We ran r²SCAN on Sm2InGe2 in #127 and found that its interband ε2 (3 eV) is 19 and its interband ε2 (5 eV) is 8.0.
We ran r2SCAN+rVV10 on Ti2SbTe2 in #166 and found that its elastic constant (C11) is 97.5 GPa, its elastic constant (C12) is 24.6 GPa, its elastic constant (C13) is 23.2 GPa, its elastic constant (C33) is 51.2 GPa, its elastic constant (C44) is 18.4 GPa and its elastic constant (C14) is -7.1 GPa.
We ran r2SCAN+rVV10 on Sb2Te3 in Fdd2 and found that its interband ε2 (0.5 eV) is 26, its interband ε2 (0.75 eV) is 44, its interband ε2 (1 eV) is 49, its interband ε2 (1.25 eV) is 36, its interband ε2 (1.5 eV) is 39 and its interband ε2 (2 eV) is 35.
We ran r²SCAN on Ni5CuZn4 in #123 and found that its states at the Fermi level per eV per atom of its element (Ni 3d) is 0.56, its states at the Fermi level per eV per atom of its element (Cu 3d) is 0.12 and its states at the Fermi level per eV per atom of its element (Zn 3d) is 0.010.
When LiCmPo2 in #166 is calculated with r2SCAN+rVV10 shifted to the HSE06 gap, the refractive index at 589 nm (across c) is 3.94 and the refractive index at 589 nm (along c) is 3.64.
When MnN in #2 is calculated with r2SCAN shifted to the HSE06 gap, the refractive index at long wavelengths is 3.41, the electronic permittivity is 11.7, the refractive index at 589 nm is 4.70, the birefringence at long wavelengths is 0.452, the birefringence at 589 nm is 0.875 and the onset of direct absorption at 1 per μm is 1.89 eV.
When Y2Pt4In3Ge in #115 is calculated with r²SCAN, the colour CIELAB (L*) is 78, the colour CIELAB (a*) is 4, the colour CIELAB (b*) is 6 and the colour CIELAB (C*) is 7.
When the 121Sb Mössbauer resonance in Ba2Au4In3Sb in #115 is calculated with r²SCAN, the isomer shift against InSb (Sb) is -1.10 mm/s, the quadrupole coupling (Sb) is 6.33 mm/s, the field gradient Vzz (Sb) is -14.4 ×10²¹ V/m² and the field gradient's asymmetry (Sb) is 0.00.